DFT results

Within ωB97X-D3(BJ), the gas-phase protolysis MoHCp(CO)3 + HCl → MoCpCl(CO)3 + H2 is found to have a length of the reacting Mo–H bond in the first reactant of 1.70 angstrom, a Mo-H Mayer BO (reacting bond, reactant 1) of 0.72, a net charge on the Mo atom in reactant 1 by Hirshfeld partitioning of 0.30 e, a separation between the H and Cl atoms of the second reactant's reacting bond of 1.28 angstrom and a Mayer bond index for the H-Cl bond that reacts in the second reactant of 0.99.